Task: estimate the CAM-B3LYP result for BaSr3S4 (barium strontium sulfide) [Cmmm].
Answer: volume 29.3 Å³ per atom